Simulation summary

formula  symmetry  case  functional  result
Hf$_{3}$Ni$_{3}$Sb$_{4}$  I$\bar{4}$3d  -  r²SCAN+rVV10  shear modulus of elasticity 75 GPa; Young's modulus 190 GPa
Re$_{7}$B$_{3}$  P6$_{3}$mc  -  DFT (r2SCAN)  atomic volume 11.9 A^3/atom
TaSb$_{3}$O$_{8}$  Pc  -  DFT (r2SCAN)  atomic volume 13.3 A^3/atom
LaMn3Fe4O12  Im-3  -  r²SCAN+U  atomic volume 10.5 A^3/atom
AgAuSe$_{4}$  P2$_{1}$/m  -  DFT (r2SCAN)  heat of formation -0.11 eV/atom
tricobalt tetraselenide  C2/m  (20$\bar{1}$)-oriented surface  DFT (r2SCAN)  surface energy γ 0.41 J/m^2
CaWN$_{3}$  C2/m  -  DFT (r2SCAN)  compression modulus 125 GPa
2H-silver indium oxide  -  (10$\bar{1}$0)-oriented surface  DFT (r2SCAN)  ionisation energy 5.66 eV
Cs$_{2}$LiNbO$_{4}$  Cmc2$_{1}$  -  derived from the study of a defect (r²SCAN, against HSE06's band edges), and from the study of self-trapping (r²SCAN, with the carrier's self-interaction removed)  ΔE for replacing h⁺ with H⁺ -1.40 eV
BiAlSe$_{3}$  Ama2  -  r²SCAN+rVV10  total magnetic moment per atom 0.00 μB per atom
hexagonal delafossite YCuO$_{2}$  -  (10$\bar{1}$0)-oriented surface  the study of adsorption in HSE06 (starting from r²SCAN's structures)  CO adsorption energy (HSE06) -0.26 eV
Sc$_{2}$RuZn$_{3}$  R$\bar{3}$m  -  DFT (r2SCAN)  heat of formation -0.46 eV/atom